Q: What does GGA-PBE give for CdMgSn2O6 (space group R3, #146) ((11-20) in-plane biaxial strain of -2.4%)?
A: The electron effective mass is 0.23 mₑ.

Q: What does rev-vdW-DF2 give for Cs2Pb2ClBr5 (space group Fmm2, #42) (-2.4% biaxial strain in (010), no Poisson relaxation)?
A: The electron effective mass is 0.23 mₑ.

Task: estimate the vdW-DF-cx result for 3R-MoS2 (space group R3m) (+0.75% shear strain between [0001] and [11-20]) (remark: doubtful: the result may have an error that comes from the set-up or the analysis).
Answer: electron effective mass 0.61 mₑ
Experimentally, MoS2 (P63/mmc) has an electron mass of 0.85 m_e (approximate, electron-doped surface layer, density of order 1e13 cm-2, ARPES).

Task: estimate the RPBE result for MgCdS2 (space group R3m, #160) ((0001) in-plane biaxial strain of +1%).
Answer: electron effective mass 0.20 mₑ

Q: What does GGA-PBEsol give for YSb5O12 (space group R-3m, #166)?
A: The electron effective mass is 1.29 mₑ.

Task: estimate the LDA result for MgPb3O4 (space group I4mm, #107) (+2.25% biaxial strain in (001), no Poisson relaxation).
Answer: electron effective mass 0.45 mₑ

Task: estimate the GGA-PBEsol result for InAl3O6 (space group R3, #146).
Answer: electron effective mass 0.36 mₑ

Q: What does GLLB-SC give for antimony selenide (space group Pnma, #62) (remark: doubtful)?
A: The electron effective mass is 0.52 mₑ.
In experiments on it, the electron mass is 2.2 m_e.

Q: What does r2SCAN+D3(BJ) give for LaLuAl2O6 (space group I-42m, #121) (under 1.5 GPa pressure)?
A: The electron effective mass is 0.70 mₑ.

Task: estimate the LDA result for a two-dimensional crystal of MgSn2O3.
Answer: electron effective mass 0.86 mₑ

Task: estimate the GGA-PBEsol result for HfSnGe2O8 (space group Cmm2, #35) ((010) in-plane biaxial strain of -2.4%).
Answer: electron effective mass 0.31 mₑ

Task: estimate the GGA-PBEsol result for YLuAlN3 (space group Imm2) (at 4 GPa) (remark: doubtful).
Answer: electron effective mass 0.26 mₑ

Q: What does PBE+D3 give for a two-dimensional crystal of bismuth sulfide (uniaxial strain of +6% parallel to the shortest primitive vector, no Poisson relaxation)?
A: The electron effective mass is 0.15 mₑ.

Q: What does GGA-PBE give for sodium bismuth titanate (space group P4mm, #99) ((001) in-plane biaxial strain of +1.5%) (remark: doubtful)?
A: The electron effective mass is 0.83 mₑ.

Q: What does WC give for zinc silicon nitride (space group P3m1, #156)?
A: The electron effective mass is 0.21 mₑ.

Q: What does GGA-PBE give for ScYAlInO6 (space group R3, #146)?
A: The electron effective mass is 0.44 mₑ.

Q: What does GLLB-SC give for a two-dimensional crystal of MgSnS2 (uniaxial strain εxx = +2%, x ∥ shortest lattice vector) (remark: doubtful)?
A: The electron effective mass is 0.53 mₑ.

Q: What does r²SCAN give for LaY3O6 (space group P3m1, #156)?
A: The electron effective mass is 0.97 mₑ.

Task: estimate the GGA-PBE result for cubic barium titanate (-4.5% biaxial strain in (001), no Poisson relaxation).
Answer: electron effective mass 0.55 mₑ
In experiments on BaTiO3 (P4mm), the electron mass is 6.5 m_e (n-type).

Task: estimate the PBE+D3(BJ) result for WS2 (space group P63/mmc) (-0.75% uniaxial strain along [1-100]) (remark: doubtful).
Answer: electron effective mass 0.49 mₑ

Task: estimate the GGA-PBEsol result for monoclinic hafnium oxide (space group P21/c, #14) ((001) in-plane biaxial strain of +1.5%).
Answer: electron effective mass 1.32 mₑ

Task: estimate the GFN1-xTB (tight binding) result for HfSi5N8 (space group Pm, #6) (remark: doubtful).
Answer: electron effective mass 6.49 mₑ

Task: estimate the GGA-PBEsol result for β-LaSc3B4O12 (-3% [1-100] uniaxial strain).
Answer: electron effective mass 5.29 mₑ

Q: What does r²SCAN give for Cu2PbGeS4 (space group I-4) (+1.2% biaxial strain in the (001) plane) (remark: doubtful)?
A: The electron effective mass is 0.50 mₑ.

Q: What does r²SCAN give for NaAuBr2 (space group R-3m) (at 0.5 GPa)?
A: The electron effective mass is 0.27 mₑ.

Task: estimate the LDA (VWN) result for boron phosphide (space group P-6m2, #187) (+2% biaxial strain in (0001), no Poisson relaxation).
Answer: electron effective mass 0.33 mₑ
When unstrained BP (zincblende, F-43m) is measured, the electron mass is 0.67 m_e (300 K).

Task: estimate the WC result for Pb2SSe (space group P4/nmm, #129) (+1.5% biaxial strain in (001), no Poisson relaxation).
Answer: electron effective mass 0.13 mₑ

Q: What does GGA-PBEsol give for YScTa2O8 (space group P2, #3) ((001) in-plane biaxial strain of -1.6%) (remark: doubtful)?
A: The electron effective mass is 1.53 mₑ.

Q: What does WC give for Mg3O2S (space group P-3m1, #164)?
A: The electron effective mass is 0.27 mₑ.

Task: estimate the GGA-PBE result for RbAgCl2 (space group P-3m1, #164).
Answer: electron effective mass 0.38 mₑ

Task: estimate the GGA-PBE result for InP2N3 (space group Cm, #8).
Answer: electron effective mass 0.28 mₑ

Task: estimate the LDA result for Mg2SnSiO6 (space group Cm, #8).
Answer: electron effective mass 0.42 mₑ